{"compound": "monoclinic gallium oxide", "system": "pair made of lithium incorporated on the gallium sublattice and hafnium incorporated on the gallium sublattice (Li_Ga–Hf_Ga), charge +1, spin 1, on the Ga site with 4 O at a mean 1.84 Å and the Ga site with 6 O at a mean 2.00 Å, about C1 symmetry", "method": "PBEsol on HSE06 geometries", "net unpaired spin on all gallium atoms combined [electrons]": -0.03, "net unpaired spin on all hafnium atoms combined [electrons]": 0.00, "net unpaired spin on all lithium atoms combined [electrons]": -0.01, "net unpaired spin on all oxygen atoms combined [electrons]": 2.04}
{"compound": "3C-SiC", "space_group": "F-43m", "system": "Cr on Si's site, 3C polytype, charge 0, spin 1, about Td symmetry, nucleus: Cr with 4 C at 1.95 Å, part of the defect and with the most spin", "method": "HSE06 hybrid DFT", "local spin population from Voronoi analysis [electrons]": 2.204, "net s-electron spin within the atom's projector augmented-wave sphere [electrons]": 0.022, "spin-up minus spin-down p occupation in the atom's PAW sphere [electrons]": -0.010, "integrated d spin density inside the atomic PAW sphere [electrons]": 2.177}
{"compound": "amorphous Si₂N₂O with 1.7 × 10¹⁴ NH₂/cm², 3.4 × 10¹⁴ OH/cm² and 3.4 × 10¹⁴ NH/cm²", "system": "etch step (*N)(*O)2SiF + H2O(g) → (*O)2SiF(OH) + *NH (H2O breaking the Si-N back bond), reacting Si with initial Si–F 1.59 Å, Si–O 1.62 and 1.62 Å and Si–N 1.70 Å, 1.70 Å bond cleaved, 1.18 nm² supercell", "method": "r2SCAN+rVV10", "remark": "one patch of a glass that a learned potential made; one site of one small amorphous model; the surface is metastable, as it has a lower form", "theoretical band gap of the thin slab before the reaction step, including surface states [eV]": 4.48}
{"compound": "MgZnSe2", "space_group": "P-4m2", "system": "interstitial Mn, an ordered alloy", "method": "DD-RSH-CAM", "remark": "a lower state may be missing; this method missed its lab check on levels", "zero-phonon line for hole capture in charge state +1 [eV]": 3.01, "E_rel (h⁺ capture at q = +1) [eV]": 1.08, "⟨ħω⟩ (h⁺ capture, initial q = +1) [meV]": 20, "Huang–Rhys factor (lower bound) for hole capture in the +1 charge state": 53.9, "classical energy barrier for hole capture by multiphonon emission at charge +1 [eV]": 0.87, "emission peak energy for radiative hole capture in charge state +1 [eV]": 1.93}
{"compound": "dititanium nitride", "space_group": "P4₂/mnm, no. 136", "system": "Bᵢ diffusion, highest saddle on the three-dimensional diffusion path, nearest neighbours of B: 6 Ti, host N displaced from lattice positions", "method": "r2SCAN meta-GGA", "shortest B-Ti interatomic distance [Å]": 2.02, "shortest distance from B to the ideal lattice position of a remaining Ti atom [Å]": 1.70, "distance from B to the nearest N vacancy [Å]": 2.3}
{"compound": "initially bare CoSi2(111), ending in a Si-Co-Si trilayer, after adsorbing 16.4 N per nm²", "system": "1.10 nm² cell", "method": "r2SCAN+rVV10", "remark": "a rebuilt layer, which a real surface needn't reach; r2SCAN+rVV10's magnetism here may be an artefact", "⟨q_Bader⟩, added N, CN_Si = 3 [e]": -2.37, "mean N-Si bond distance for added N coordinated to 3 Si [Å]": 1.747}
{"compound": "bare GaAs (110) substrate", "system": "Zr atom (bonded to 4 Cl, and to 2 As and Ga of the surface) of intact adsorbed ZrCl4, surface coverage 0.74 nm⁻²", "method": "r2SCAN+rVV10", "d_min(Zr–Cl) [Å]": 2.33, "longest Zr–Cl bond length [Å]": 2.56, "zirconium–arsenic bond distance to the surface [Å]": 2.98, "zirconium–gallium bond distance to the surface [Å]": 3.22, "height above the topmost non-hydrogen atom of the adsorbate-free surface [Å]": 2.1}
{"compound": "the reaction CCHCHC* → CHCHC* + C* on Si-terminated hexagonal MoSi2(10-11)", "method": "harmonic transition-state theory on rev-vdW-DF2", "remark": "this method missed its lab check on barriers", "200 °C forward rate constant, log10(k/s⁻¹)": -0.6, "300 °C forward rate constant, log10(k/s⁻¹)": 1.9, "400 °C forward rate constant, log10(k/s⁻¹)": 3.7, "log10 of the reverse rate constant in s⁻¹ at 300 °C, per site at unit coverages": 0.1}
{"compound": "the aqueous cleavage of the Ge-H bond of GeH(SiH3)2-H (a cluster model of SiGe) by HF with H3O⁺", "system": "3 further explicit waters, etchant at 1 mol/L, its parts already together, direct path with no adduct", "method": "ωB97M-V/SMD//B3LYP-D4", "remark": "this method missed its lab check; ωB97M-V's barriers for Ge and SiGe are far above those from measured etch rates", "electronic part (gas phase) of the Gibbs activation barrier at 25 °C [kJ/mol]": 70.3, "continuum solvation contribution to the Gibbs energy of activation at 25 °C [kJ/mol]": 18.4, "zero-point correction to the Gibbs free energy barrier at 25 °C [kJ/mol]": -0.2, "thermal enthalpy part of the Gibbs energy barrier at 25 °C [kJ/mol]": 3.1, "entropic contribution (−TΔS‡) to the Gibbs free energy of activation at 25 °C [kJ/mol]": 46.2}
{"compound": "Ta(CH₃O)₄(NH₃)_ads → Ta(CH₃OH)(CH₃O)₃(NH₂)_ads on TaN(101̄1) (ε phase, N surface termination)", "method": "rev-vdW-DF2", "remark": "this method puts whole depositions too far uphill", "ΔrE for separately adsorbed species [eV]": 0.47}
{"compound": "O₂ on the monoclinic ZrO₂(1̄11) facet, hydroxylated with 2.3 terminal and 2.3 bridging OH per nm² and carrying 2.3 H₂O per nm²", "system": "adsorbed without dissociation, 0.75/nm²", "method": "RPBE-D3//r2SCAN+rVV10", "remark": "not checked against measurements", "E_ads (negative for stable adsorption) [eV]": -0.10}
{"compound": "β-Si₃N₄(101̄0) (4.5 NH₂/nm², 4.5 NH/nm²)", "system": "Ga atom (bonded to 3 C, and to N of the surface) of intact adsorbed GaMe3, surface coverage 0.76 nm⁻²", "method": "PBEsol ΔSCF on r2SCAN+rVV10 geometries", "remark": "its lab check passed, but had no case like this; its calibration, in a metal, may not carry over", "Ga 2p3/2 BE (vs. E_vac of the adsorbate-free surface, one-point calibration to experiment) [eV]": 1120.30}
{"compound": "the product complex of the gas-phase ligand exchange InF3 + SiCl(CH3)3 → InClF2 + SiF(CH3)3", "system": "singlet", "method": "ωB97M-V//ωB97X-D3(BJ)", "remark": "not checked against measurements", "H_rel (298 K, separated reactants as zero) [kJ/mol]": -179.7}
{"compound": "amorphous Ga-Zn oxide (Ga:Zn = 1:5)", "system": "O atom (neighbours Zn at 1.92 Å (which has 4 O), Zn at 1.94 Å (4 O), Zn at 1.99 Å (4 O), Zn at 2.03 Å (4 O)), defect-free, quenched sample 6, 1 eV broadening, energy scale calibrated to ZnO's measured peak", "method": "LAK with a full core hole on r2SCAN geometries", "remark": "not checked against measurements; a learned potential made the glass", "X-ray absorption cross-section σ at O K-edge peak 1 of 3 [Mb]": 0.96, "peak absorption cross section at the oxygen K edge (2nd peak out of 3) [Mb]": 1.07, "maximum cross-section of the 3rd of 3 peaks in the O K-edge absorption spectrum [Mb]": 0.43}
{"compound": "the reaction Rh(Me-amd)(CO)2* → Rh(Me-amd)(CO)* + CO* on Rh(111) precovered with 23.5 B per nm²", "system": "1.57 nm² cell, Me-amd: N,N'-dimethylacetamidinate", "method": "harmonic transition-state theory on r2SCAN+rVV10//rev-vdW-DF2", "remark": "the same calculation in rev-vdW-DF2 missed its lab check on clean surfaces' barriers; the layer has a lower arrangement that the search missed; the surface itself rearranges; the search may have missed a lower arrangement of the layer; the slab's lower magnetic state isn't used; may be too fast, as any rise to the separated fragments isn't counted", "log10 of the reactive sticking probability at 300 °C": 0.0}
{"compound": "diamond cubic silicon", "system": "pair made of interstitial iron and gold at a substitutional site (Feᵢ–Au_Si), charge 0, spin 3/2, about Cs symmetry, nucleus: Si with 4 Si at 2.34 to 2.41 Å and 1 Fe at 2.40 Å, 2.4 Å from the atom with the most spin, mean of 2 alike", "method": "r2SCAN on HSE06 geometries", "local spin population from Voronoi analysis [electrons]": 0.060}
{"compound": "rutile germanium dioxide", "system": "technetium incorporated on the germanium sublattice (Tc_Ge), charge +1, spin 1, about C2h symmetry, nucleus: O with 1 Tc at 1.91 Å and 2 Ge at 1.91 to 1.95 Å, 1.91 Å from the atom with the most spin, mean of 2 alike", "method": "HSE06 hybrid DFT", "remark": "the ground state is unsure", "isotropic hyperfine interaction with the oxygen-17 nucleus [MHz]": 0.45, "anisotropic ¹⁷O hyperfine coupling constant b (A∥ = a + 2b) [MHz]": 1.91, "¹⁷O nuclear quadrupole coupling e²Qq/h [MHz]": 4.30, "ηQ": 0.43, "local spin population from Voronoi analysis [electrons]": 0.050, "spin-up minus spin-down p occupation in the atom's PAW sphere [electrons]": 0.017}
{"compound": "the gas-phase dissociative ionization e⁻ + ZrCl3(OEt) → ZrCl3 + OEt⁺ (rearranged) + 2 e⁻", "method": "CCSD(T)//ωB97X-D3(BJ)", "remark": "not checked against measurements", "0 K thermochemical threshold energy [eV]": 11.46}
{"compound": "amorphous In-Zn mixed oxide with a molar In-to-Zn ratio of 5:1", "system": "In atom (bonded to 5 O; 3.15 Å from the defect) at an O vacancy with one H 3.7 Å away (charge -1; as H on metal; the missing O was bonded to 3 In; the metals nearest to the vacant site are In at 1.9 Å, In at 2.0 Å, In at 2.4 Å, In at 2.7 Å and Zn at 4.0 Å)", "method": "LAK on r2SCAN geometries", "remark": "such values missed their lab check, which had only other elements; a learned potential made the glass; the structure isn't a minimum in HSE06; it may ionize in a larger cell; metals trap two of the electrons, and in HSE06 such forms are almost never as stable as charge +1", "¹¹⁵In quadrupolar coupling constant C_Q [MHz]": 309}
{"compound": "V2AlC", "space_group": "P63/mmc", "system": "Sn migration by the interstitial mechanism", "method": "RPBE on r2SCAN geometries", "remark": "not checked against measurements", "activation energy for migration within the (001) plane [eV]": 1.31, "upper-bound activation energy for migration in three dimensions [eV]": 7.55, "dissolution energy of Sn at the rate-limiting saddle point (reference: bulk tin) [eV]": 5.33}
{"compound": "the aqueous equilibrium [Pb(H2O)6]²⁺ + HPO4²⁻ ⇌ [Pb(HPO4)(H2O)5] + H2O", "system": "ligand, in any protonation state: phosphate", "method": "ωB97M-V/SMD//B3LYP-D4 with 12 explicit outer waters", "remark": "this method missed its lab check; the method's mean absolute error on like measurements is 2.5 log units", "log10 of the complex formation constant at 25 °C": 6.2, "ΔG° of reaction at 25 °C [kJ/mol]": -35.3}
{"compound": "Ru substituting for Ni at the Σ7 (321)[1̄11] symmetric tilt grain boundary in CsCl-type NiAl", "system": "solute on the Ni site 1.2 Å away from the interface plane, boundary area of 0.92 nm² per solute atom", "method": "r2SCAN meta-GGA", "remark": "not checked against measurements", "impurity segregation energy with respect to a substitutional lattice site in bulk NiAl (negative if bound) [eV]": -0.11}
{"compound": "H-covered GaP(001)-2×2", "system": "neutral Se atom on P's site, every dimer bearing a single H, lateral cell area of 1.18 nm²", "method": "RPBE//r2SCAN+rVV10", "remark": "r2SCAN+rVV10 missed its lab check", "segregation energy from the ninth to the third atomic layer (negative if favourable) [eV]": -0.31, "segregation energy E(atomic layer 5) − E(atomic layer 9) [eV]": -0.08, "subsurface segregation energy from the ninth to the seventh atomic plane (negative if favourable) [eV]": -0.10}
{"compound": "In-Ga-Zn oxide (amorphous, 1:3:6 metal atomic ratio)", "system": "O atom (bonded to 1 In and 3 Zn; 2.88 Å from the defect) at an O vacancy (charge +2; the missing O was bonded to 1 Ga and 3 Zn; nearest metals Ga at 2.0 Å, Zn at 2.1 Å, Zn at 2.7 Å, Zn at 2.8 Å and Ga at 3.4 Å)", "method": "LAK on r2SCAN geometries", "remark": "such values missed their lab check; a learned potential made the glass", "¹⁷O QCC (C_Q) [MHz]": -1.16}